Computed values

formula & space group & case & functional & remark & mean atomic volume [Å3/atom] \\
\hline
ordered Cd$_{0.25}$Hg$_{0.75}$Te & #160 & 0.5 GPa & DFT-HSE06 & - & 34.9 \\
Ba$_2$CoSbO$_6$ & #225 & - & DFT-PBEsol & not the ground state & 13.1 \\